{"compound": "diiron boride (001)/triclinic HZO (001) [baddeleyite (001)] interface", "method": "r2SCAN+rVV10", "shortest film–substrate distance [Å]": 1.99, "interfacial dipole shift [eV]": 0.496}
{"compound": "magnesium sulfide (100)/silica (001) (I-42d) interface, coincidence cell 2", "method": "r2SCAN+rVV10", "shortest film–substrate distance [Å]": 1.87}
{"compound": "tungsten mononitride (10-10)/Ca4Bi2O (001) interface", "method": "r2SCAN+rVV10", "shortest film–substrate distance [Å]": 2.53, "interfacial dipole shift [eV]": 0.954}
{"compound": "silver (111)/Sr3Sn2O7 (001) interface, coincidence cell 2", "method": "r2SCAN+rVV10", "shortest film–substrate distance [Å]": 2.19, "interfacial dipole shift [eV]": -0.0508}
{"compound": "ditungsten carbide (101)/lead sulfide (111) interface", "method": "r2SCAN+rVV10", "shortest film–substrate distance [Å]": 2.33, "interfacial dipole shift [eV]": 0.998}
{"compound": "tin (100)/copper zinc germanium selenide (001) interface, coincidence cell 2", "method": "r2SCAN+rVV10", "shortest film–substrate distance [Å]": 2.59, "interfacial dipole shift [eV]": -0.423}
{"compound": "zirconium (0001)/hexagonal molybdenum disulfide (0001) interface, coincidence cell 2", "method": "r2SCAN+rVV10", "shortest film–substrate distance [Å]": 2.51, "interfacial dipole shift [eV]": -0.543}
{"compound": "fcc cobalt (111)/CuBS2 (103) interface", "method": "r2SCAN+rVV10", "shortest film–substrate distance [Å]": 2.17, "interfacial dipole shift [eV]": 0.558}